| crystal | symmetry | case | method | remark | result | expt. |
|---|---|---|---|---|---|---|
| CsAu3S2 | P-3m1 | P replacing S (PS), 1/12 substitution | HSE06 | - | theoretical largest gap near EF 1.422 eV; theoretical electronic gap between occupied and empty levels 1.418 eV; total magnetization of the cell 1 μ_B; maximum site-projected spin moment 0.334 μ_B | - |
| perovskite ScCrO3 | - | neutral Sc monovacancy (VSc), 40 atoms per supercell | HSE06 | not the ground state | theoretical largest gap near EF 1.945 eV; theoretical electronic gap between occupied and empty levels 0.513 eV; total magnetization of the cell 21 μ_B; maximum site-projected spin moment 2.503 μ_B | - |
| MgCd4SeTe4 | Cm | Sb substituting for Te (site 4 of 4), 8.33% Sb | r2SCAN+rVV10 | - | theoretical largest gap near EF 1.113 eV; theoretical electronic gap between occupied and empty levels 0.000 eV | - |
| rhombohedral perovskite KNbO3 | - | Ag replacing Nb (AgNb), 1/7 substitution | DD-PBE0 | - | theoretical largest gap near EF 1.935 eV; theoretical electronic gap between occupied and empty levels 1.809 eV | - |
| AgNCO | P2_1/m | Re replacing Ag (ReAg), 1/8 substitution | rVV10 | doubtful | theoretical largest gap near EF 0.564 eV | - |
| Cd2HgS3 | Cm | Zn substituting for Cd (site 4 of 4), 1 in 12 | PBEsol+D3 | - | theoretical largest gap near EF 0.688 eV; theoretical electronic gap between occupied and empty levels 0.688 eV | - |
| CaMg2S3 | P-3m1 | neutral Mg self-interstitial (Mg(i)), 24 atoms per supercell | DD-r2SCANH | doubtful: the moment doesn't fit the electron count, so bands are partly filled on this k-mesh | theoretical largest gap near EF 2.581 eV; theoretical electronic gap between occupied and empty levels 0.000 eV; total magnetization of the cell 1.5 μ_B; maximum site-projected spin moment 0.175 μ_B | - |
| NaTl2AlF6 | Fm-3m | Zn replacing Tl (ZnTl), 1/8 substitution | MS-B86bl | - | theoretical largest gap near EF 2.389 eV; theoretical electronic gap between occupied and empty levels 1.348 eV | - |
| GaAl6As7 | I-4m2 | neutral As monovacancy (VAs) (site 2 of 4), 28 atoms per supercell | r2SCAN+rVV10 | - | theoretical largest gap near EF 0.732 eV; theoretical electronic gap between occupied and empty levels 0.000 eV | - |
| SnGe4Se4Te | Cm | neutral Ge vacancy (site 4 of 4), 30-atom cell | HSE06 | - | theoretical largest gap near EF 0.260 eV; theoretical electronic gap between occupied and empty levels 0.000 eV | - |
| stannite Cu2HgSnSe4 | I-42m | Hf substituting for Sn, 1 in 4 | HSE06 | - | theoretical largest gap near EF 0.699 eV; theoretical electronic gap between occupied and empty levels 0.699 eV | undoped Cu2HgSnSe4 (tetragonal, I-42m): band gap = 0.17 eV |
| InGa3PAs3 | P1 | Sb replacing As (SbAs) (next to 2 Ga and 2 In), 1/12 substitution | HSE06 | - | theoretical largest gap near EF 0.794 eV; theoretical electronic gap between occupied and empty levels 0.794 eV | - |